Computed values

formula & space group & case & method & remark & result \\
\hline
CoPt2Ni3 & P3m1 & - & DFT-PBEsol & - & calculated band gap 0.00 eV \\
La$_3$Bi$_2$Te & P$\bar{3}$m1, No. 164 & Bi$_\text{Te}^{0}$ center, 24-atom supercell & r²SCAN+SOC & - & DOS within ~0.4 eV of E$_F$ 0.354 states/eV per atom \\
InGeTe & R$\bar{3}$m, No. 166 & Pb$_\text{In}$ center, 1/8 substitution & rev-vdW-DF2 & - & substitution energy 0.90 eV \\
MgCd$_4$Se$_5$ & I$\bar{4}$, No. 82 & Sb$_\text{Se}$ center (next to 4 Cd), 1/15 substitution & AK13 & - & net μ$_{spin}$ per cell 0.997 μB; largest on-site spin moment 0.290 μB \\
TiSn$_3$S$_7$Se & R3m, No. 160 & Cl$_\text{S}$ center (site 3 of 3), 1/14 substitution & DFT (r2SCAN) & - & substitution energy -0.69 eV \\
ScZr2NbC4 & Imma & - & PBEsol+DMFT & - & largest local d moment surviving at long times in the paramagnet 0.072 μB; maximum equal-time d-shell moment 1.645 μB; quasiparticle mass renormalization 1.009 \\
NbCoTe$_2$ & P3m1, No. 156 & - & rVV10 & - & formation enthalpy -0.37 eV/atom \\
Fe$_3$Pt$_2$Pd & P4/mmm, No. 123 & (1 1 0) surface, film thickness 7.6 Å & hybrid DFT (HSE06) & - & magnetic moment 1.85 μB per atom \\
In3GaSe4 & P-6m2 & P substituting for Se (site 1 of 4), 1 in 24 & rVV10 & - & substitution energy 1.18 eV \\
Cd2SeTe & Pmn21 & - & HSE06@PBE & - & calculated direct gap E$_g$,dir 1.095 eV \\
SrMg$_3$Ag$_2$ & P6/mmm, No. 191 & V$_\text{Ag}^{0}$ center, 36-atom supercell & hybrid DFT (HSE06) & - & DOS within ~0.4 eV of E$_F$ 0.461 states/eV per atom \\
Pb$_4$Sn$_4$Se$_2$SbTe$_5$ & Cm, No. 8 & near pair & SCAN+rVV10 & doubtful: it includes the strain energy of another functional's geometry & binding energy E$_b$ of the defect pair (negative for attraction) -0.165 eV \\
YRhZn & - & thin film exposing the (10$\bar{1}$0) face, approximately 12 Å thick, indexed in the ordered unit cell, with Pd on the outermost Rh sites & DFT (r2SCAN) & doubtful & DOS within ~0.2 eV of E$_F$ 0.493 states/eV per atom \\
Ta$_5$Nb$_2$C$_7$ & R$\bar{3}$m, No. 166 & substitutional vanadium impurity at the Ta site (site 2 of 3), 20% V doping & TM & - & DOS within ~0.4 eV of E$_F$ 0.362 states/eV per atom \\
TaV$_3$O$_{10}$ & P$\bar{4}$m2, No. 115 & - & r²SCAN+D3(BJ) & - & formation enthalpy -2.52 eV/atom \\
TiNb$_2$ & I4/mmm, No. 139 & Nb$_\text{Ti}^{0}$ center, 27-atom supercell & DFT-PBEsol & - & DOS within ~0.4 eV of E$_F$ 1.535 states/eV per atom \\